Simulation summary

ωB97M-V//r2SCAN+rVV10 with a CCSD(T) cluster correction predicts that the reaction O-Sb(OEt)2* + H2O + H2O → O-Sb(OH)(OEt)* + EtOH + H2O (co-reactant's ligand exchange; following O-H* + Sb(OEt)3 → O-Sb(OEt)2* + EtOH; the grafted Sb is bonded to one O of the surface) on α-cristobalite SiO2(101) with 4.9 single silanols per nm² (1.63 nm² cell) (remark: not checked against measurements) has a co-adsorption energy of the two molecules in the initial state, with negative values meaning binding of -1.23 eV, a reaction energy with both reactants and products at infinite separation of 0.31 eV, an energy of reaction from isolated reactants to adsorbed products, before any product desorbs of -0.45 eV and a total desorption energy of the two gaseous products of 0.76 eV. r2SCAN+rVV10 gives the etch step (*N)Si(OH)3 + H2O(g) + H2O(g) → *NH + H2O(g) + Si(OH)4(g) (H2O breaking the last Si-N back bond, with a second H2O as the proton's relay; once the site has reacted with 2 H2O; the site also has a dative bond to *NH2) on β-Si3N4(10-10) with a mixed termination of 4.5 NH2 nm⁻² and 4.5 NH nm⁻² (1.32 nm² surface cell) (remark: not checked against measurements) an energy change on co-adsorbing the two unreacted molecules (negative means bound) of -1.41 eV, an E_rxn (non-interacting products minus non-interacting reactants) of -0.24 eV, a ΔE_rxn from isolated reactants to adsorbed products (before desorption) of -1.90 eV and a total desorption energy of the two gaseous products of 1.66 eV.